DFT results

crystal & symmetry & system & theory & result \\
\hline
CuAl2 & I4/mcm & Mn-N pair (Mn on Cu's site and interstitial N), θ phase structure, 96-site supercell, 2.98 Å apart, sharing 2 host neighbours, N beside 4 Al & DFT (r2SCAN) & closest N-Al contact 1.90 Å \\
trigonal Ni₂Al₃ & P3̄m1 & N trapped at a vacancy of Ni, N at a site neighboring 4 Al & DFT (r2SCAN) & closest N-Al contact 1.81 Å; distance from N to the nearest ideal Ni lattice site (vacant) 0.95 Å \\